Simulation summary

| formula | space group | case | functional | remark | result |
|---|---|---|---|---|---|
| reaction ZrI2* + H* → ZrI* + HI* on Si-terminated ZrSi2(021) (axes c < a < b) | - | - | r2SCAN+rVV10//rev-vdW-DF2 | this method puts whole depositions too far uphill | reaction energy (each species adsorbed separately) 2.17 eV |
| BAs | F-43m | undissociated screw dislocation, Burgers vector 1/2⟨110⟩, line along ⟨110⟩, core structure: glide set, reconstructed with a double period, dipole array with cores 17 Å apart | r2SCAN meta-GGA | this method missed its lab check; the lowest core is split in two, so its energy depends on the cell | core energy above that of the lowest structure in r2SCAN 0.081 eV/Å |
| Ta | Im-3m | Ni on Ta's site | RPBE | the same calculation in PBEsol missed its lab check | isotropic principal value of the elastic dipole (positive if it expands the crystal) -8.1 eV |
| rock-salt YS | - | - | RPBE + Boltzmann transport with electron-phonon scattering | the same calculation in r2SCAN missed its lab check | phonon-limited resistivity at 295 K 30.1 μΩ cm; electron mean free path at 295 K, as ρλ over the phonon-limited resistivity 3.39 nm |
| gaseous SbFBr2 | - | name: dibromofluoroantimony | B2GP-PLYP-D3(BJ)//ωB97X-D3(BJ) | not checked against measurements | vertical ionization energy 10.32 eV; adiabatic ionization energy 10.06 eV; vertical electron affinity 0.47 eV; adiabatic electron affinity 1.87 eV; anion vertical detachment energy 3.50 eV |
| CN adsorbed on the Ir(211) surface | - | - | r2SCAN+rVV10//rev-vdW-DF2 | the same calculation in rev-vdW-DF2 missed its lab check | formation energy (against CH4(g), NH3(g) and H2(g)) 1.70 eV |
| (111) SrTiO3/LaAlO3 perovskite SL | - | 2 and 2 cation planes in turn, stress-free, space group P1, pseudocubic axes a ≤ b ≤ c, single domain at 0 K and fixed strain | DFT-LDA | the same calculation in r2SCAN+rVV10 missed its lab check; functionals give different space groups; the cell is polar, so this may be a frozen ferroelectric's response; omits the quantum motion that keeps real SrTiO3 non-polar | lowest principal static permittivity 39.4; middle principal static permittivity 41.3; highest principal static permittivity 42.6 |
| a-In–Ga–Zn–O with cation ratio In:Ga:Zn = 1:1:2 | - | H atom (neighbours Zn at 1.65 Å (which has 3 O), Zn at 1.69 Å (3 O); nearest O at 2.69 and 2.83 Å) at an O vacancy holding one H (charge -1; as H on metal; the missing O was bonded to 1 In, 1 Ga and 2 Zn; nearest metals Zn at 1.9 Å, Zn at 1.9 Å, In at 2.5 Å, Ga at 2.9 Å and In at 3.4 Å) | HSE06 on r2SCAN geometries | such values missed their lab check, which had only other elements; a learned potential made the glass; it may ionize in a larger cell; metals trap two of the electrons, and in HSE06 such forms are almost never as stable as charge +1; includes a lasting rearrangement of the glass | quadrupole coupling C_Q of ²H 0.062 MHz; field-gradient asymmetry η 0.56 |
| clean Si(001)-2×1, strained by +3.0% in its plane | - | reaction Te (adatom) + Si (top layer) → Te (top layer) + Si (adatom) (an adatom's exchange into the top layer), 2.51 nm² cell | r2SCAN+rVV10 | not checked against measurements; a bare dimer is flat rather than buckled in some state; on this stretched face a flat dimer may be lower | reaction energy 0.55 eV; reaction energy (to the product, at the best site found) 0.34 eV |
| interstitial H near the interface of SiO2 on the polar faces of 4H-SiC | - | 1.2 Å into the amorphous SiO2 from interface 1, the Si face, (0001), of 4H-SiC against SiO2, bonded to 1 C at charge +2, bonded to 1 Si at charge -1 | HISS | one site in one model; includes a wider rearrangement of the stack; the same calculation in HSE06 missed its lab check | transition level above valence band of 4H-SiC (+2/+1) 0.01 eV; transition level above valence band of 4H-SiC (0/-1) 3.24 eV |
| the reaction 11/3 TiSi2(s) + Ti(N(CH3)2)4(g) → 22/3 SiC(s) + 2/3 TiC(s) + 4 TiN(s) + 12 H2(g) | - | - | RPBE//rev-vdW-DF2 | this method missed its lab check, putting depositions too far uphill | electronic reaction energy -4.33 eV; reaction free energy with each gas at 1 bar (200 °C) -12.15 eV; reaction free energy with each gas at 1 bar (300 °C) -13.23 eV; reaction free energy with each gas at 1 bar (400 °C) -14.34 eV |
| a-InGaZnO4 model prepared by cooling at 3 K/ps | - | O atom (bonded to 3 In and 1 Ga; 2.72 Å from the defect) at an O vacancy holding one H (charge -1; as H on metal; the missing O was bonded to 1 In, 1 Ga and 2 Zn; nearest metals Ga at 1.2 Å, Ga at 1.7 Å, Ga at 2.8 Å, Zn at 3.0 Å and In at 3.3 Å) | r2SCAN meta-GGA | such values missed their lab check; a learned potential made the glass; it may ionize in a larger cell; metals trap two of the electrons, and in HSE06 such forms are almost never as stable as charge +1; the sign means little, as η is near 1 | quadrupole coupling C_Q of ¹⁷O 1.90 MHz; field-gradient asymmetry η 0.98 |
| reaction Ru(tmm)* + O* → Ru* + CH2C(CH2)CH2O* on Ru(0001) | - | tmm: trimethylenemethane | optB88-vdW//rev-vdW-DF2 | the same calculation in rev-vdW-DF2 missed its lab check; the saddle is only one stage's, and another may be higher; a much lower path may exist; DFT didn't follow the whole path | activation barrier from the separately adsorbed reactants 1.92 eV |
| wurtzite AlN with In on 25% of the cation sites | - | stress-free, one quasi-random Al36In12N48 cell | r2SCAN+rVV10 | - | longitudinal sound speed along c at open circuit 8.98 km/s |
| Cp adsorbed on Si-terminated CoSi2(111) precovered with 16.1 Si per nm² | - | 1.12 nm² of surface per periodic cell | r2SCAN+rVV10//rev-vdW-DF2 | the same calculation in rev-vdW-DF2 missed its lab check on clean surfaces | formation energy (against CH4(g) and H2(g)) 5.62 eV; change in adsorption energy from the clean surface (positive if weaker) -0.28 eV |
| the transition state in the aqueous cleavage of the Sn-O bond of Sn(OH)3-OZn(OH)(H2O)2 (a cluster model of an oxide of In, Ga, Zn or Sn, such as IGZO or ITO) by water | - | 3 further explicit waters, in pure water, hydrolysis; at this point: Sn-O breaks | ωB97M-V/SMD//B3LYP-D4 | - | Sn-O Wiberg bond order (bond to the leaving group) 0.04; intrinsic atomic orbital charge on the central Sn 1.96 e; intrinsic atomic orbital charge on the leaving O -0.85 e |
| amorphous HfO2 with 6.7 OH/nm² | - | reaction [C4H9S]* + HfCp(NMe2)3 → NMe2* + [C4H9S]Hf(C5H5)(NMe2)2 (HfCp(NMe2)3 = (cyclopentadienyl)tris(dimethylamido)hafnium) at a full inhibitor layer of butanethiol (bound by BuSH + OH* → C4H9S* + H2O; 3.3 per nm²), less one molecule per cell,, 1.19 nm² surface unit cell, gas-phase pressure of 10 Pa | transition-state theory on HSE06-D3(BJ)//r2SCAN+rVV10 | not checked against measurements; from a constrained structure, not a true saddle; one patch of a glass that a learned potential made; the constraint may raise the top; the products lie above the transition state; with estimated vibrations | log10 of the rate constant of the reaction from the adsorbed state in s⁻¹ (250 °C) -1.5 |
| gaseous Ru(dmpd)2 | - | name: bis(2,4-dimethylpentadienyl)ruthenium | ωB97M-V//ωB97X-D3(BJ) | - | change in the cation's energy on relaxing from the neutral's geometry -0.64 eV |
| hydrogenated amorphous silicon carbonitride (SiCN:H) with 21% H (modelled as Si46N32C26H28) | - | one HF molecule, at one cell's lowest site, centred 2.07 Å from the nearest atom of the undisturbed glass, closest contact H to N 1.44 Å | r2SCAN+rVV10 | not checked against measurements; the glass is a bond-switching model; for the intact gas, which may also react with the glass | solution energy (from the free gas, negative if bound) -0.95 eV; zero-point correction to the solution energy 0.03 eV |
| amorphous SiO_x network with stoichiometry x = 1.75 (represented by Si40O70) | - | reaction Si-O + HF → Si-F + H-O of one molecule with one Si-O bond, one bond chosen as representative, 1.62 Å long, coordination 4 O at the attacked Si and 2 Si at the leaving O, angle at that O 125° | transition-state theory on r2SCAN+rVV10 | not checked against measurements; the glass is a bond-switching model; the attacked bond doesn't fully break; no tunnelling or back reaction | log10 of the prefactor in s⁻¹ (including the zero-point term, 25 °C) 13.0; log10 of the rate constant in s⁻¹ (once the molecule is beside the bond, 400 °C) 2.4; log10 of the rate per bond in s⁻¹ (in equilibrium with the gas at 1 bar, 400 °C) -0.8; log10 of the prefactor in s⁻¹ (including the zero-point term, 400 °C) 12.2; log10 of the rate constant in s⁻¹ (once the molecule is beside the bond, 900 °C) 6.3; log10 of the rate per bond in s⁻¹ (in equilibrium with the gas at 1 bar, 900 °C) 1.9 |
| gaseous AlOI | - | name: iodooxoaluminium | binary-encounter-Bethe (BEB) theory on Hartree-Fock orbitals with an ωB97M-V threshold | not checked against measurements | electron-impact ionization rate coefficient (Maxwellian electrons, kT = 2 eV) 3.3e-16 m³/s; electron-impact ionization rate coefficient (Maxwellian electrons, kT = 3 eV) 2.6e-15 m³/s; electron-impact ionization rate coefficient (Maxwellian electrons, kT = 5 eV) 1.6e-14 m³/s; electron-impact ionization rate coefficient (Maxwellian electrons, kT = 10 eV) 7.5e-14 m³/s |
| amorphous oxide of In and Zn in the atomic ratio 2:1 | - | O atom (neighbours In at 2.10 Å (which has 6 O), Zn at 2.11 Å (5 O), In at 2.12 Å (6 O), In at 2.23 Å (4 O); 2.9 Å from the defect) at an O vacancy (charge +1; the missing O was bonded to 2 In and 1 Zn; nearest metals Zn at 2.0 Å, In at 2.0 Å, In at 2.0 Å, In at 3.6 Å and Zn at 3.6 Å) | r2SCAN meta-GGA | not checked against measurements; a learned potential made the glass; the structure isn't a minimum in HSE06; it may ionize in a larger cell; this form is never the stable one in HSE06 | isotropic ¹⁷O hyperfine coupling -72.0 MHz; principal ¹⁷O hyperfine value (smallest in size) -59.0 MHz; principal ¹⁷O hyperfine value (middle in size) -60.0 MHz; principal ¹⁷O hyperfine value (largest in size) -97.0 MHz |
| near-interfacial V_O in an amorphous Al2O3/In3GaZn2O8 bilayer, both layers amorphous | - | at a depth of 2.8 Å in amorphous In3GaZn2O8 from interface 2, with 1 Ga, 1 In and 1 Zn nearest neighbors | HSE06 hybrid DFT | one site in one model | net spin moment (charge state 0) 0.00 μB; shortest distance across the vacancy, Zn-In (charge state 0) 2.60 Å |
| α-PbO2-type TiO2 with 1 Al for Ti and 1 V for Ti in 16 formula units | - | lowest arrangement found, stress-free | r2SCAN+rVV10 | this method missed its lab check; these methods wrongly put other TiO2 phases below rutile; the α-PbO2-type cell's phonons weren't tested | energy relative to the rutile phase -28.1 meV per formula unit |
| OH⁻-mediated Ga–As bond scission in the GaAs model cluster Ga(OH)2(H2O)-AsH2 in water | - | 1 further explicit water, etchant at 1 mol/L, hydrolysis | ωB97M-V/SMD//B3LYP-D4 | this method missed its lab check; the metal has fewer neighbors than in many solids, so may react far more easily than its film; the metal may hold too few waters; with so few waters the separated reactants lie too high, so the etchant seems too reactive; ωB97M-V's barriers on metals are below measured ones | Gibbs energy barrier at 25 °C (largest rise from the reactants or any minimum reached first) 89.3 kJ/mol; log10 of the Eyring rate per bond in s⁻¹ (25 °C, 1 mol/L of etchant) -2.8 |
| free pair of neutral nitrogen and nickel atoms | - | lowest state found, E(AB) − E(A) − E(B) | scalar-relativistic Hartree-Fock | not checked against measurements | interaction energy (0.4 Å apart) 790.8 eV; interaction energy (0.45 Å apart) 560.3 eV; interaction energy (0.5 Å apart) 392.5 eV; interaction energy (0.6 Å apart) 200.0 eV; interaction energy (0.7 Å apart) 108.6 eV; interaction energy (0.8 Å apart) 62.87 eV |
| reaction Ti(CH3CH(CH3)O)4* → Ti(CH3CH(CH3)O)3(CH3C(CH3)O)* + H* on Si-terminated C54-TiSi2(111) | - | - | harmonic transition-state theory on RPBE//rev-vdW-DF2 | DFT didn't follow the whole path | log10 of the backward rate constant in s⁻¹ (300 °C, per site at unit coverages) 8.1; log10 of the reaction probability per collision from the gas (300 °C) -25.0 |
| Pt2CuIn | P4/mmm | r2SCAN structure | HSE06 + Boltzmann transport with a constant mean free path | the same calculation in r2SCAN missed its lab check | apparent carrier density from the size of the mean Hall coefficient at 295 K 2.02 ×10²² cm⁻³; Hall mobility at 295 K per nm of mean free path 2.26 cm²/(V s) |
| the gas-phase dissociative electron attachment e⁻ + HfCl(OH)2 → HfCl(OH)⁻ + OH | - | - | PBE0-D3(BJ)//ωB97X-D3(BJ) | not checked against measurements | thermochemical threshold energy at 0 K 4.78 eV |
| gas-phase reaction SiH3(NiPr2) + HF → SiH2F(NiPr2) + H2 | - | - | PBE0-D3(BJ) | - | reaction enthalpy at 298 K -135.0 kJ/mol; reaction entropy at 298 K and 1 bar -31 J/(mol K) |
| surface-bound CH2C(C)N on aluminum-terminated Al3Ta(110) | - | - | r2SCAN+rVV10//rev-vdW-DF2 | the same calculation in rev-vdW-DF2 missed its lab check | formation energy (against CH4(g), NH3(g) and H2(g)) 4.43 eV |
| α-cristobalite SiO2(101) with 4.9 Q3 silanols per nm² | - | etch step (*O)2(*S)SiF + HF(g) + HF(g) → (*O)(*S)SiF2 + *OH + HF(g) (HF breaking the Si-O back bond, with a second HF as the proton's relay; S in place of one of the site's O neighbours), simulation cell with a 1.63 nm² cross-section parallel to the surface | rev-vdW-DF2//r2SCAN+rVV10 | r2SCAN+rVV10 missed its lab check on barriers; a higher saddle may lie on the way | activation barrier (from the adsorbed state) 1.65 eV; transition-state energy (relative to the separated reactants) 0.41 eV; reverse barrier (from the adsorbed products) 0.81 eV |